Simulation summary

Calculations on MgCd2S3 (space group Imm2) with r2SCAN shifted to the HSE06 gap yield a lowest photon energy with direct absorption coefficient α_dir ≥ 1 μm⁻¹ of 2.84 eV, a computed absorption edge offset above Eg of 0.06 eV, a lowest photon energy with direct absorption coefficient α_dir ≥ 10 μm⁻¹ of 3.89 eV, an absorption coefficient at 589 nm from direct transitions of 0.00 per μm and a limiting efficiency of a 0.5-micrometre-thick solar cell based on the direct absorption spectrum of 6.6 %.
Calculations on BaSm2Ti3O10 (space group Cmcm) with r2SCAN shifted to the HSE06 gap (remark: 4f levels left out) yield a lowest photon energy with direct absorption coefficient α_dir ≥ 1 μm⁻¹ of 4.24 eV, a computed absorption edge offset above Eg of 0.70 eV, a lowest photon energy with direct absorption coefficient α_dir ≥ 10 μm⁻¹ of 4.92 eV, an absorption coefficient at 589 nm from direct transitions of 0.00 per μm and a limiting efficiency of a 0.5-micrometre-thick solar cell based on the direct absorption spectrum of 0.1 %.
Calculations on MgSb2F8 (space group C2/m, #12) with r2SCAN+rVV10 shifted to the HSE06 gap yield a lowest photon energy with direct absorption coefficient α_dir ≥ 1 μm⁻¹ of 5.34 eV, a computed absorption edge offset above Eg of 0.01 eV, a lowest photon energy with direct absorption coefficient α_dir ≥ 10 μm⁻¹ of 5.74 eV, an absorption coefficient at 589 nm from direct transitions of 0.00 per μm and a limiting efficiency of a 0.5-micrometre-thick solar cell based on the direct absorption spectrum of 0.0 %.
Calculations on C12H15Cl3NO5P (space group P21) with r2SCAN+rVV10 shifted to the HSE06 gap yield a lowest photon energy with direct absorption coefficient α_dir ≥ 1 μm⁻¹ of 5.26 eV, a computed absorption edge offset above Eg of 0.05 eV, a lowest photon energy with direct absorption coefficient α_dir ≥ 10 μm⁻¹ of 5.42 eV, an absorption coefficient at 589 nm from direct transitions of 0.00 per μm and a limiting efficiency of a 0.5-micrometre-thick solar cell based on the direct absorption spectrum of 0.0 %.
Calculations on C2H4CdCl2N4 (space group P21/c, #14) with r2SCAN+rVV10 shifted to the HSE06 gap yield a lowest photon energy with direct absorption coefficient α_dir ≥ 1 μm⁻¹ of 5.74 eV, a computed absorption edge offset above Eg of 0.07 eV, a lowest photon energy with direct absorption coefficient α_dir ≥ 10 μm⁻¹ of 5.92 eV, an absorption coefficient at 589 nm from direct transitions of 0.00 per μm and a limiting efficiency of a 0.5-micrometre-thick solar cell based on the direct absorption spectrum of 0.0 %.
Calculations on C22H30NiS4 (space group P-1) with r2SCAN+rVV10 shifted to the HSE06 gap yield a lowest photon energy with direct absorption coefficient α_dir ≥ 1 μm⁻¹ of 3.18 eV, a computed absorption edge offset above Eg of 0.15 eV, a lowest photon energy with direct absorption coefficient α_dir ≥ 10 μm⁻¹ of 4.84 eV, an absorption coefficient at 589 nm from direct transitions of 0.00 per μm and a limiting efficiency of a 0.5-micrometre-thick solar cell based on the direct absorption spectrum of 0.7 %.
Calculations on KLaZrO4 (space group P-421m, #113) with r2SCAN shifted to the HSE06 gap yield a lowest photon energy with direct absorption coefficient α_dir ≥ 1 μm⁻¹ of 5.43 eV, a computed absorption edge offset above Eg of 0.21 eV, a lowest photon energy with direct absorption coefficient α_dir ≥ 10 μm⁻¹ of 6.40 eV, an absorption coefficient at 589 nm from direct transitions of 0.00 per μm and a limiting efficiency of a 0.5-micrometre-thick solar cell based on the direct absorption spectrum of 0.0 %.
Calculations on LiPbInCl6 (space group P-31c) with r2SCAN+rVV10 shifted to the HSE06 gap yield a lowest photon energy with direct absorption coefficient α_dir ≥ 1 μm⁻¹ of 4.25 eV, a computed absorption edge offset above Eg of 0.14 eV, a lowest photon energy with direct absorption coefficient α_dir ≥ 10 μm⁻¹ of 4.41 eV, an absorption coefficient at 589 nm from direct transitions of 0.00 per μm and a limiting efficiency of a 0.5-micrometre-thick solar cell based on the direct absorption spectrum of 0.0 %.
With r2SCAN shifted to the HSE06 gap, we obtain for CsNaPuO3 (space group P21/m) a lowest photon energy with direct absorption coefficient α_dir ≥ 1 μm⁻¹ of 2.86 eV, a computed absorption edge offset above Eg of 0.13 eV, a lowest photon energy with direct absorption coefficient α_dir ≥ 10 μm⁻¹ of 3.24 eV, an absorption coefficient at 589 nm from direct transitions of 0.00 per μm and a limiting efficiency of a 0.5-micrometre-thick solar cell based on the direct absorption spectrum of 5.9 %.
With r2SCAN+U shifted to the HSE06 gap, we obtain for Na2TlMnF8 (space group C2/m, #12) a lowest photon energy with direct absorption coefficient α_dir ≥ 1 μm⁻¹ of 5.93 eV, a computed absorption edge offset above Eg of 2.23 eV, a lowest photon energy with direct absorption coefficient α_dir ≥ 10 μm⁻¹ of 6.22 eV, an absorption coefficient at 589 nm from direct transitions of 0.00 per μm and a limiting efficiency of a 0.5-micrometre-thick solar cell based on the direct absorption spectrum of 0.1 %.
With r2SCAN+rVV10 shifted to the HSE06 gap, we obtain for Ra2P2S6 (space group P21/c) a lowest photon energy with direct absorption coefficient α_dir ≥ 1 μm⁻¹ of 4.35 eV, a computed absorption edge offset above Eg of 0.18 eV, a lowest photon energy with direct absorption coefficient α_dir ≥ 10 μm⁻¹ of 4.47 eV, an absorption coefficient at 589 nm from direct transitions of 0.00 per μm and a limiting efficiency of a 0.5-micrometre-thick solar cell based on the direct absorption spectrum of 0.0 %.
With r2SCAN+rVV10 shifted to the HSE06 gap, we obtain for C4H7KO6 (space group Cc, #9) a lowest photon energy with direct absorption coefficient α_dir ≥ 1 μm⁻¹ of 6.48 eV, a computed absorption edge offset above Eg of 0.13 eV, a lowest photon energy with direct absorption coefficient α_dir ≥ 10 μm⁻¹ of 6.65 eV, an absorption coefficient at 589 nm from direct transitions of 0.00 per μm and a limiting efficiency of a 0.5-micrometre-thick solar cell based on the direct absorption spectrum of 0.0 %.
Calculations on K2CaSnS4 (space group I-42m, #121) with r2SCAN+rVV10 shifted to the HSE06 gap yield a lowest photon energy with direct absorption coefficient α_dir ≥ 1 μm⁻¹ of 3.64 eV, a computed absorption edge offset above Eg of 0.04 eV, a lowest photon energy with direct absorption coefficient α_dir ≥ 10 μm⁻¹ of 3.97 eV, an absorption coefficient at 589 nm from direct transitions of 0.00 per μm and a limiting efficiency of a 0.5-micrometre-thick solar cell based on the direct absorption spectrum of 0.7 %.
Calculations on C2H6ClN5 (space group P212121) with r2SCAN+rVV10 shifted to the HSE06 gap yield a lowest photon energy with direct absorption coefficient α_dir ≥ 1 μm⁻¹ of 5.79 eV, a computed absorption edge offset above Eg of 0.03 eV, a lowest photon energy with direct absorption coefficient α_dir ≥ 10 μm⁻¹ of 5.94 eV, an absorption coefficient at 589 nm from direct transitions of 0.00 per μm and a limiting efficiency of a 0.5-micrometre-thick solar cell based on the direct absorption spectrum of 0.0 %.
With r2SCAN+rVV10 shifted to the HSE06 gap, we obtain for BaCuBr3 (space group P21/c) a lowest photon energy with direct absorption coefficient α_dir ≥ 1 μm⁻¹ of 4.41 eV, a computed absorption edge offset above Eg of 0.28 eV, a lowest photon energy with direct absorption coefficient α_dir ≥ 10 μm⁻¹ of 5.03 eV, an absorption coefficient at 589 nm from direct transitions of 0.00 per μm and a limiting efficiency of a 0.5-micrometre-thick solar cell based on the direct absorption spectrum of 0.0 %.
With r2SCAN+rVV10 shifted to the HSE06 gap, we obtain for C11H10BrN3O (space group P-1, #2) a lowest photon energy with direct absorption coefficient α_dir ≥ 1 μm⁻¹ of 4.35 eV, a computed absorption edge offset above Eg of 0.01 eV, a lowest photon energy with direct absorption coefficient α_dir ≥ 10 μm⁻¹ of 4.36 eV, an absorption coefficient at 589 nm from direct transitions of 0.00 per μm and a limiting efficiency of a 0.5-micrometre-thick solar cell based on the direct absorption spectrum of 0.0 %.
Calculations on Cs2KGaI4 (space group P2/m, #10) with r2SCAN+rVV10 shifted to the HSE06 gap yield a lowest photon energy with direct absorption coefficient α_dir ≥ 1 μm⁻¹ of 4.01 eV, a computed absorption edge offset above Eg of 0.22 eV, a lowest photon energy with direct absorption coefficient α_dir ≥ 10 μm⁻¹ of 4.38 eV, an absorption coefficient at 589 nm from direct transitions of 0.00 per μm and a limiting efficiency of a 0.5-micrometre-thick solar cell based on the direct absorption spectrum of 0.0 %.
Calculations on Rb3WO3F3 (space group R3) with r2SCAN shifted to the HSE06 gap yield a lowest photon energy with direct absorption coefficient α_dir ≥ 1 μm⁻¹ of 6.28 eV, a computed absorption edge offset above Eg of 0.12 eV, a lowest photon energy with direct absorption coefficient α_dir ≥ 10 μm⁻¹ of 6.36 eV, an absorption coefficient at 589 nm from direct transitions of 0.00 per μm and a limiting efficiency of a 0.5-micrometre-thick solar cell based on the direct absorption spectrum of 0.0 %.
With r2SCAN shifted to the HSE06 gap, we obtain for Tl2NpF6 (space group Cmcm) a lowest photon energy with direct absorption coefficient α_dir ≥ 1 μm⁻¹ of 4.01 eV, a computed absorption edge offset above Eg of 0.23 eV, a lowest photon energy with direct absorption coefficient α_dir ≥ 10 μm⁻¹ of 5.63 eV, an absorption coefficient at 589 nm from direct transitions of 0.00 per μm and a limiting efficiency of a 0.5-micrometre-thick solar cell based on the direct absorption spectrum of 0.0 %.
With r2SCAN+rVV10 shifted to the HSE06 gap, we obtain for Rb2KCdBr5 (space group I4/mcm, #140) a lowest photon energy with direct absorption coefficient α_dir ≥ 1 μm⁻¹ of 4.28 eV, a computed absorption edge offset above Eg of 0.21 eV, a lowest photon energy with direct absorption coefficient α_dir ≥ 10 μm⁻¹ of 5.02 eV, an absorption coefficient at 589 nm from direct transitions of 0.00 per μm and a limiting efficiency of a 0.5-micrometre-thick solar cell based on the direct absorption spectrum of 0.0 %.
With r2SCAN shifted to the HSE06 gap, we obtain for SrYIO6 (space group P-31c) a lowest photon energy with direct absorption coefficient α_dir ≥ 1 μm⁻¹ of 5.12 eV, a computed absorption edge offset above Eg of 0.52 eV, a lowest photon energy with direct absorption coefficient α_dir ≥ 10 μm⁻¹ of 5.54 eV, an absorption coefficient at 589 nm from direct transitions of 0.00 per μm and a limiting efficiency of a 0.5-micrometre-thick solar cell based on the direct absorption spectrum of 0.0 %.
Calculations on AcAgCl4 (space group C2/m, #12) with r2SCAN+rVV10 shifted to the HSE06 gap yield a lowest photon energy with direct absorption coefficient α_dir ≥ 1 μm⁻¹ of 5.09 eV, a computed absorption edge offset above Eg of 0.96 eV, a lowest photon energy with direct absorption coefficient α_dir ≥ 10 μm⁻¹ of 6.32 eV, an absorption coefficient at 589 nm from direct transitions of 0.00 per μm and a limiting efficiency of a 0.5-micrometre-thick solar cell based on the direct absorption spectrum of 0.0 %.
Calculations on SrYAlS4 (space group P21/m, #11) with r2SCAN shifted to the HSE06 gap yield a lowest photon energy with direct absorption coefficient α_dir ≥ 1 μm⁻¹ of 3.77 eV, a computed absorption edge offset above Eg of 1.11 eV, a lowest photon energy with direct absorption coefficient α_dir ≥ 10 μm⁻¹ of 4.22 eV, an absorption coefficient at 589 nm from direct transitions of 0.00 per μm and a limiting efficiency of a 0.5-micrometre-thick solar cell based on the direct absorption spectrum of 0.9 %.
With r2SCAN shifted to the HSE06 gap, we obtain for monoclinic gallium(III) sulfide (space group Cc, #9) a lowest photon energy with direct absorption coefficient α_dir ≥ 1 μm⁻¹ of 3.11 eV, a computed absorption edge offset above Eg of 0.17 eV, a lowest photon energy with direct absorption coefficient α_dir ≥ 10 μm⁻¹ of 4.16 eV, an absorption coefficient at 589 nm from direct transitions of 0.00 per μm and a limiting efficiency of a 0.5-micrometre-thick solar cell based on the direct absorption spectrum of 3.6 %.
Calculations on bismuth scandate (space group C2/m, #12) with r2SCAN shifted to the HSE06 gap yield a lowest photon energy with direct absorption coefficient α_dir ≥ 1 μm⁻¹ of 4.01 eV, a computed absorption edge offset above Eg of 0.70 eV, a lowest photon energy with direct absorption coefficient α_dir ≥ 10 μm⁻¹ of 4.08 eV, an absorption coefficient at 589 nm from direct transitions of 0.00 per μm and a limiting efficiency of a 0.5-micrometre-thick solar cell based on the direct absorption spectrum of 0.0 %.
Calculations on RbKFe2Cl8 (space group C2/m) with r2SCAN+U+rVV10 shifted to the HSE06 gap yield a lowest photon energy with direct absorption coefficient α_dir ≥ 1 μm⁻¹ of 3.81 eV, a computed absorption edge offset above Eg of 0.15 eV, a lowest photon energy with direct absorption coefficient α_dir ≥ 10 μm⁻¹ of 3.91 eV, an absorption coefficient at 589 nm from direct transitions of 0.00 per μm and a limiting efficiency of a 0.5-micrometre-thick solar cell based on the direct absorption spectrum of 0.3 %.
Calculations on Mg7Si2O8(OH)6 phase A with r2SCAN shifted to the HSE06 gap yield a lowest photon energy with direct absorption coefficient α_dir ≥ 1 μm⁻¹ of 7.07 eV, a computed absorption edge offset above Eg of 0.36 eV, a lowest photon energy with direct absorption coefficient α_dir ≥ 10 μm⁻¹ of 7.76 eV, an absorption coefficient at 589 nm from direct transitions of 0.00 per μm and a limiting efficiency of a 0.5-micrometre-thick solar cell based on the direct absorption spectrum of 0.0 %.
Calculations on CaWON2 (space group P1) with r2SCAN shifted to the HSE06 gap yield a lowest photon energy with direct absorption coefficient α_dir ≥ 1 μm⁻¹ of 3.80 eV, a computed absorption edge offset above Eg of 0.26 eV, a lowest photon energy with direct absorption coefficient α_dir ≥ 10 μm⁻¹ of 3.88 eV, an absorption coefficient at 589 nm from direct transitions of 0.00 per μm and a limiting efficiency of a 0.5-micrometre-thick solar cell based on the direct absorption spectrum of 0.3 %.
Calculations on Li2HgBr4 (space group I-4, #82) with r2SCAN+rVV10 shifted to the HSE06 gap yield a lowest photon energy with direct absorption coefficient α_dir ≥ 1 μm⁻¹ of 3.62 eV, a computed absorption edge offset above Eg of 0.02 eV, a lowest photon energy with direct absorption coefficient α_dir ≥ 10 μm⁻¹ of 4.11 eV, an absorption coefficient at 589 nm from direct transitions of 0.00 per μm and a limiting efficiency of a 0.5-micrometre-thick solar cell based on the direct absorption spectrum of 0.8 %.
With r2SCAN shifted to the HSE06 gap, we obtain for TlInF3 (space group I4/mmm, #139) a lowest photon energy with direct absorption coefficient α_dir ≥ 1 μm⁻¹ of 4.43 eV, a computed absorption edge offset above Eg of 0.78 eV, a lowest photon energy with direct absorption coefficient α_dir ≥ 10 μm⁻¹ of 4.47 eV, an absorption coefficient at 589 nm from direct transitions of 0.00 per μm and a limiting efficiency of a 0.5-micrometre-thick solar cell based on the direct absorption spectrum of 0.0 %.
With r2SCAN+rVV10 shifted to the HSE06 gap, we obtain for C6H22N4O16P4Zn4 (space group P-1, #2) a lowest photon energy with direct absorption coefficient α_dir ≥ 1 μm⁻¹ of 6.86 eV, a computed absorption edge offset above Eg of 0.53 eV, a lowest photon energy with direct absorption coefficient α_dir ≥ 10 μm⁻¹ of 7.60 eV, an absorption coefficient at 589 nm from direct transitions of 0.00 per μm and a limiting efficiency of a 0.5-micrometre-thick solar cell based on the direct absorption spectrum of 0.0 %.
With r2SCAN shifted to the HSE06 gap, we obtain for KNaRe2O8 (space group C2/m, #12) a lowest photon energy with direct absorption coefficient α_dir ≥ 1 μm⁻¹ of 5.87 eV, a computed absorption edge offset above Eg of 0.04 eV, a lowest photon energy with direct absorption coefficient α_dir ≥ 10 μm⁻¹ of 5.90 eV, an absorption coefficient at 589 nm from direct transitions of 0.00 per μm and a limiting efficiency of a 0.5-micrometre-thick solar cell based on the direct absorption spectrum of 0.0 %.